Calculated properties

LuIrSn (P-62m), (10-10) face, 12.9 Å slab by HSE (remark: doubtful: it includes the strain energy of another functional's geometry) => surface energy 1.54 J/m²
UIrSi3 (I4mm), Pt replacing Ir, 1 out of 5 by HISS => density of states within about 0.4 eV of the Fermi level 0.241 states/eV per atom, spin polarisation near the Fermi level 8.54 %, net spin moment of the cell 13.88 μB, largest spin moment on one atom 2.545 μB
Sc3PdAl3Si2 (P31m) by r²SCAN => lattice constant a 6.612 Å, lattice constant c 4.056 Å
Cd2ZnSeTe2 (Cmc21), (010) face, 7.6 Å slab by WC => ionization potential 5.53 eV
BaAl2Te4 (P4/nbm), (101) face, 10.5 Å slab by WC (remark: doubtful: the cells may differ in a second way, such as a distortion that only some of them made, so their differences needn't come from the stated change) => ionization potential 5.05 eV
Y6AlTe2 (P-62m), (10-10) face, 21.3 Å slab by HISS => computed band gap 0.00 eV
ZrTiNb2Si8 (C222) by optB88-vdW (remark: doubtful: it includes the strain energy of another functional's geometry) => formation energy -0.38 eV per atom
BaCo2N2 (I4/mcm), (101) face, 10.0 Å slab by WC => work function 2.79 eV